DFT results

Crystal	Case	Functional	Remark	Result
surface reaction Si2H6(ads) → 2 SiH3(ads) on Mo(110) with N(CH3)2 preadsorbed at a coverage of 2.7 nm⁻²	1.12 nm² cell	harmonic transition-state theory on rev-vdW-DF2	this method missed its lab check on clean surfaces' barriers; only an estimate, as no saddle converged; may be too fast, as any rise to the separated fragments isn't counted; a reactant or product has no intact minimum	log10 of the backward rate constant in s⁻¹ (300 °C, per site at unit coverages) -24.6
solution-phase equilibrium [Co(HSO4)(H2O)5]⁺ ⇄ [Co(SO4)(H2O)5] + H⁺ (solvent: water)	ligand, in any protonation state: sulfate	PBE0-D3(BJ)/SMD//B3LYP-D4 with no outer waters and a literature proton hydration energy	the same calculation in ωB97M-V/SMD missed its lab check; the method's mean absolute error on like measurements is 4.1 log units	pKa at 25 °C -1.3